Calculated properties

We ran TM on Ge on the Bi site (site 2 of 2) in CuBi₄Te₇ (No. 164) (1-in-12 replacement) and found that its density of states within about 0.4 eV of the Fermi energy is 0.522 states/eV per atom.
When Sb on the Se site (site 1 of 4) in TaW₃S₄Se₄ (No. 8) (25% Sb doping) is calculated with HSE06+D3(BJ), the density of states within about 0.4 eV of the Fermi energy is 0.144 states/eV per atom.
We ran TASK on Au3Cu2In (Cmmm) and found that its density of states within about 0.4 eV of the Fermi energy is 0.262 states/eV per atom.
We ran rVV10 on As on the Se site (site 5 of 5) in Zr₂Pt₃S₅Se₅ (No. 156) (1-in-15 replacement) and found that its density of states within about 0.4 eV of the Fermi energy is 0.198 states/eV per atom.
We ran AM05 on C on the B site in Pt₃B₂ (No. 167) (1-in-16 replacement) and found that its density of states within about 0.4 eV of the Fermi energy is 0.178 states/eV per atom.
When Cu₂HgSnSe₄ (No. 38) is calculated with r2SCAN meta-GGA, the density of states within about 0.4 eV of the Fermi energy is 0.295 states/eV per atom.
When a neutral native Ga interstitial in Sr₂Ag₃GaAl₄ (No. 115) (supercell size: 30 atoms) is calculated with HISS, the density of states within about 0.4 eV of the Fermi energy is 0.329 states/eV per atom.
We ran r2SCAN meta-GGA on W on the Au site in B11 TiAu (No. 129) (1-in-16 replacement) and found that its density of states within about 0.4 eV of the Fermi energy is 0.635 states/eV per atom.
We ran OFR2 on Sc₂Pt₅Zn (No. 55) and found that its density of states within about 0.4 eV of the Fermi energy is 0.163 states/eV per atom.
We ran r2SCAN meta-GGA on β-W-type Nb₃In and found that its density of states within about 0.4 eV of the Fermi energy is 1.219 states/eV per atom.
We ran DFT-LDA on Ti₃Ni₂Si₄ (No. 12) and found that its density of states within about 0.4 eV of the Fermi energy is 0.533 states/eV per atom.
We ran DFT (PBEsol) on LaNi₆Cu₆ (No. 12) and found that its density of states within about 0.4 eV of the Fermi energy is 0.836 states/eV per atom.
When a neutral native Ti interstitial in MgZr₂Ti (No. 123) (supercell size: 36 atoms) is calculated with HSE06 hybrid DFT, the density of states within about 0.4 eV of the Fermi energy is 0.619 states/eV per atom.
When Pd on the Mn site in L10 PtMn (1-in-16 replacement) is calculated with HSE06 hybrid DFT (remark: not the ground state), the density of states within about 0.4 eV of the Fermi energy is 0.245 states/eV per atom, the near-EF spin polarization is -19.21 %, the cell spin magnetic moment is 69.83 μB and the largest on-site spin moment is 4.337 μB.
We ran N12 on MoRu₅Co (No. 156) (remark: doubtful: the run may have ended in a false, metastable or unconverged electronic or spin state) and found that its density of states within about 0.4 eV of the Fermi energy is 1.074 states/eV per atom and its largest on-site spin moment is 0.000 μB.
We ran DFT (PBEsol) on TaFe (No. 221) and found that its density of states within about 0.4 eV of the Fermi energy is 0.818 states/eV per atom, its near-EF spin polarization is 56.88 % and its largest on-site spin moment is 1.092 μB.